{"compound": "ε-Bi2O3", "space_group": "Pccn", "observed": "Bi2O3 (cubic): refractive index 2.42 (at 589 nm)", "method": "r2SCAN", "onset of strong absorption (10 per μm) [eV]": 3.559, "reflectance at 589 nm [%]": 17.63, "refractive index at 589 nm": 2.447, "extinction coefficient at 589 nm": 0.000, "refractive index at 193 nm": 2.149, "extinction coefficient at 193 nm": 1.498}
{"compound": "SiO2", "space_group": "P6_322", "system": "uniaxial [11-20] strain of -2.4%", "observed": "unstrained SiO2 (quartz, P3121): refractive index 1.544 (optical frequencies)", "method": "TASK", "onset of strong absorption (10 per μm) [eV]": 10.85, "reflectance at 589 nm [%]": 2.488, "refractive index at 589 nm": 1.375, "extinction coefficient at 589 nm": 0.000, "refractive index at 193 nm": 1.431, "extinction coefficient at 193 nm": 0.000}
{"compound": "Zn2PbCs2S4", "space_group": "C2/m", "system": "+1.6% biaxial strain parallel to (001), zero out-of-plane strain", "method": "revPBE0", "onset of strong absorption (10 per μm) [eV]": 4.379, "reflectance at 589 nm [%]": 15.00, "refractive index at 589 nm": 2.264, "extinction coefficient at 589 nm": 0.000, "refractive index at 193 nm": 2.221, "extinction coefficient at 193 nm": 1.553}
{"compound": "YbTlF3", "space_group": "Pm-3m", "system": "in the unit cell of CsYbF3", "method": "HLE17", "onset of strong absorption (10 per μm) [eV]": 6.055, "reflectance at 589 nm [%]": 5.486, "refractive index at 589 nm": 1.612, "extinction coefficient at 589 nm": 0.000, "refractive index at 193 nm": 2.157, "extinction coefficient at 193 nm": 0.308}
{"compound": "SrPbZn2O2S2", "space_group": "P3m1", "system": "+2.4% uniaxial strain along [11-20], other dimensions held", "method": "HSE06", "onset of strong absorption (10 per μm) [eV]": 4.001, "reflectance at 589 nm [%]": 16.98, "refractive index at 589 nm": 2.402, "extinction coefficient at 589 nm": 0.000, "refractive index at 193 nm": 2.306, "extinction coefficient at 193 nm": 1.486}
{"compound": "ScCsSe2", "space_group": "Immm", "system": "external pressure of 8 GPa", "method": "PBEsol", "onset of strong absorption (10 per μm) [eV]": 2.012, "reflectance at 589 nm [%]": 27.12, "refractive index at 589 nm": 3.061, "extinction coefficient at 589 nm": 0.555, "refractive index at 193 nm": 1.950, "extinction coefficient at 193 nm": 1.262}
{"compound": "monoclinic Al2SrO4", "system": "-1.5% (010) biaxial strain", "observed": "unstrained Al2SrO4 (P21): refractive index 1.663 (at 589 nm, greatest principal value)", "method": "TM", "onset of strong absorption (10 per μm) [eV]": 5.692, "reflectance at 589 nm [%]": 7.446, "refractive index at 589 nm": 1.750, "extinction coefficient at 589 nm": 0.000, "refractive index at 193 nm": 2.149, "extinction coefficient at 193 nm": 0.271}
{"compound": "monoclinic BiSrO3", "system": "+3% (010) biaxial strain", "method": "HSE06", "onset of strong absorption (10 per μm) [eV]": 1.978, "reflectance at 589 nm [%]": 40.86, "refractive index at 589 nm": 3.939, "extinction coefficient at 589 nm": 1.499, "refractive index at 193 nm": 2.326, "extinction coefficient at 193 nm": 1.015}
{"compound": "AuCa2O2I", "space_group": "R-3m", "system": "+1.5% biaxial strain parallel to (10-10), zero out-of-plane strain", "method": "HSE06", "onset of strong absorption (10 per μm) [eV]": 4.229, "reflectance at 589 nm [%]": 12.83, "refractive index at 589 nm": 2.116, "extinction coefficient at 589 nm": 0.000, "refractive index at 193 nm": 2.319, "extinction coefficient at 193 nm": 1.193}
{"compound": "CsPbI3", "space_group": "Cmcm", "system": "-0.8% biaxial strain in the (001) plane", "observed": "unstrained CsPbI3 (phase not stated): refractive index 2.46 (at 435 nm)", "method": "B3LYP", "onset of strong absorption (10 per μm) [eV]": 3.682, "reflectance at 589 nm [%]": 14.44, "refractive index at 589 nm": 2.226, "extinction coefficient at 589 nm": 0.000, "refractive index at 193 nm": 1.168, "extinction coefficient at 193 nm": 1.138}
{"compound": "zinc-blende HgS", "system": "uniaxial [110] strain of +3.6%", "observed": "unstrained HgS (F-43m): refractive index 3.37 (at 589 nm, 4-coordinate polymorph)", "method": "HLE16", "onset of strong absorption (10 per μm) [eV]": 2.010, "reflectance at 589 nm [%]": 22.95, "refractive index at 589 nm": 2.731, "extinction coefficient at 589 nm": 0.507, "refractive index at 193 nm": 1.544, "extinction coefficient at 193 nm": 0.045}
{"compound": "Hf2La2O5Se2", "space_group": "I4/mmm", "method": "HSE06", "onset of strong absorption (10 per μm) [eV]": 4.322, "reflectance at 589 nm [%]": 16.11, "refractive index at 589 nm": 2.341, "extinction coefficient at 589 nm": 0.000, "refractive index at 193 nm": 2.840, "extinction coefficient at 193 nm": 1.197}
{"compound": "Al4Ga2As3Sb3", "space_group": "P3m1", "method": "CAM-B3LYP", "onset of strong absorption (10 per μm) [eV]": 4.415, "reflectance at 589 nm [%]": 21.50, "refractive index at 589 nm": 2.729, "extinction coefficient at 589 nm": 0.000, "refractive index at 193 nm": 4.179, "extinction coefficient at 193 nm": 1.863}
{"compound": "2H delafossite CuYO2", "system": "-4.5% biaxial strain parallel to (0001), zero out-of-plane strain", "method": "r²SCANh", "onset of strong absorption (10 per μm) [eV]": 3.905, "reflectance at 589 nm [%]": 13.90, "refractive index at 589 nm": 2.189, "extinction coefficient at 589 nm": 0.000, "refractive index at 193 nm": 1.618, "extinction coefficient at 193 nm": 0.621}
{"compound": "CdAs2", "space_group": "I4_122", "system": "+2% (110) biaxial strain", "method": "mBEEF", "onset of strong absorption (10 per μm) [eV]": 1.749, "reflectance at 589 nm [%]": 42.71, "refractive index at 589 nm": 4.510, "extinction coefficient at 589 nm": 1.063, "refractive index at 193 nm": 1.272, "extinction coefficient at 193 nm": 2.182}
{"compound": "Al4CaBaO8", "space_group": "Pm", "system": "-2.25% biaxial strain parallel to (100), zero out-of-plane strain", "method": "PBEsol", "onset of strong absorption (10 per μm) [eV]": 5.511, "reflectance at 589 nm [%]": 9.975, "refractive index at 589 nm": 1.923, "extinction coefficient at 589 nm": 0.000, "refractive index at 193 nm": 2.258, "extinction coefficient at 193 nm": 0.335}
{"compound": "GaAl6ScN8", "space_group": "P3m1", "method": "HSE06", "onset of strong absorption (10 per μm) [eV]": 5.050, "reflectance at 589 nm [%]": 12.88, "refractive index at 589 nm": 2.119, "extinction coefficient at 589 nm": 0.000, "refractive index at 193 nm": 2.643, "extinction coefficient at 193 nm": 0.478}
{"compound": "Be6CdHgTe8", "space_group": "F-43m", "method": "TPSSh", "onset of strong absorption (10 per μm) [eV]": 3.213, "reflectance at 589 nm [%]": 24.60, "refractive index at 589 nm": 2.965, "extinction coefficient at 589 nm": 0.089, "refractive index at 193 nm": 1.951, "extinction coefficient at 193 nm": 2.920}
{"compound": "HfSiC2", "space_group": "R3m", "method": "mTASK", "onset of strong absorption (10 per μm) [eV]": 2.475, "reflectance at 589 nm [%]": 28.18, "refractive index at 589 nm": 3.253, "extinction coefficient at 589 nm": 0.174, "refractive index at 193 nm": 2.482, "extinction coefficient at 193 nm": 1.977}
{"compound": "SiC", "space_group": "P3m1", "system": "+2.25% shear strain between [11-20] and [0001]", "observed": "unstrained SiC (α, wurtzite, P63mc): refractive index 2.7 (at 420 nm, close to bandgap wavelength)", "method": "r2SCAN", "onset of strong absorption (10 per μm) [eV]": 5.090, "reflectance at 589 nm [%]": 20.37, "refractive index at 589 nm": 2.645, "extinction coefficient at 589 nm": 0.000, "refractive index at 193 nm": 3.898, "extinction coefficient at 193 nm": 1.179}
{"compound": "Pb2SrTe3", "space_group": "P-3m1", "method": "r2SCAN", "onset of strong absorption (10 per μm) [eV]": 2.174, "reflectance at 589 nm [%]": 43.37, "refractive index at 589 nm": 4.839, "extinction coefficient at 589 nm": 0.299, "refractive index at 193 nm": 0.914, "extinction coefficient at 193 nm": 1.304}
{"compound": "CrRb3O4", "space_group": "I-42m", "method": "r2SCAN", "onset of strong absorption (10 per μm) [eV]": 2.970, "reflectance at 589 nm [%]": 9.695, "refractive index at 589 nm": 1.892, "extinction coefficient at 589 nm": 0.131, "refractive index at 193 nm": 2.009, "extinction coefficient at 193 nm": 1.064}
{"compound": "delafossite AlAgO2", "space_group": "R-3m", "system": "uniaxial [11-20] strain of +0.75%", "method": "r2SCAN", "onset of strong absorption (10 per μm) [eV]": 3.390, "reflectance at 589 nm [%]": 17.61, "refractive index at 589 nm": 2.446, "extinction coefficient at 589 nm": 0.000, "refractive index at 193 nm": 0.922, "extinction coefficient at 193 nm": 1.128}
{"compound": "Cd3ZnS4", "space_group": "R-3m", "system": "at 12 GPa", "method": "PBEsol", "onset of strong absorption (10 per μm) [eV]": 2.928, "reflectance at 589 nm [%]": 30.84, "refractive index at 589 nm": 3.497, "extinction coefficient at 589 nm": 0.030, "refractive index at 193 nm": 1.514, "extinction coefficient at 193 nm": 2.359}
{"compound": "Be2SnCdTe4", "space_group": "C2", "method": "HSE06", "remark": "doubtful: the result may have an error that comes from the set-up or the analysis", "onset of strong absorption (10 per μm) [eV]": 1.787}
{"compound": "TiAlLaO5", "space_group": "C2/c", "system": "in the unit cell of LaAlSiO5", "method": "DD-r²SCANH", "onset of strong absorption (10 per μm) [eV]": 7.016, "reflectance at 589 nm [%]": 10.33, "refractive index at 589 nm": 1.948, "extinction coefficient at 589 nm": 0.000, "refractive index at 193 nm": 2.405, "extinction coefficient at 193 nm": 0.041}
{"compound": "orthorhombic CsPbBr3", "space_group": "Pnma", "method": "rSCAN", "onset of strong absorption (10 per μm) [eV]": 4.157, "reflectance at 589 nm [%]": 12.61, "refractive index at 589 nm": 2.101, "extinction coefficient at 589 nm": 0.000, "refractive index at 193 nm": 1.206, "extinction coefficient at 193 nm": 1.487}
{"compound": "BiCu2LaO2Te2", "space_group": "Cmm2", "method": "r2SCAN", "onset of strong absorption (10 per μm) [eV]": 1.759, "reflectance at 589 nm [%]": 37.24, "refractive index at 589 nm": 3.895, "extinction coefficient at 589 nm": 0.929, "refractive index at 193 nm": 1.714, "extinction coefficient at 193 nm": 2.249}
{"compound": "In2CS", "space_group": "I-42d", "system": "+4.5% uniaxial strain along [110]", "method": "HSE06", "onset of strong absorption (10 per μm) [eV]": 3.000, "reflectance at 589 nm [%]": 22.84, "refractive index at 589 nm": 2.816, "extinction coefficient at 589 nm": 0.192, "refractive index at 193 nm": 2.228, "extinction coefficient at 193 nm": 2.074}
{"compound": "ZnCoSr2O2S2", "space_group": "P3m1", "method": "r2SCAN", "onset of strong absorption (10 per μm) [eV]": 3.430, "reflectance at 589 nm [%]": 15.10, "refractive index at 589 nm": 2.254, "extinction coefficient at 589 nm": 0.177, "refractive index at 193 nm": 2.126, "extinction coefficient at 193 nm": 1.186}
{"compound": "HfPbS3", "space_group": "R-3", "system": "in the unit cell of BaHfS3", "method": "PBEsol", "onset of strong absorption (10 per μm) [eV]": 2.017, "reflectance at 589 nm [%]": 40.16, "refractive index at 589 nm": 4.353, "extinction coefficient at 589 nm": 0.667, "refractive index at 193 nm": 1.810, "extinction coefficient at 193 nm": 1.754}
{"compound": "ZnAuI3", "space_group": "C2/m", "method": "rev-vdW-DF2", "remark": "doubtful: the cell's symmetry or starting geometry may have kept it from a lower structure", "onset of strong absorption (10 per μm) [eV]": 1.613, "reflectance at 589 nm [%]": 24.83, "refractive index at 589 nm": 2.805, "extinction coefficient at 589 nm": 0.670, "refractive index at 193 nm": 1.922, "extinction coefficient at 193 nm": 1.600}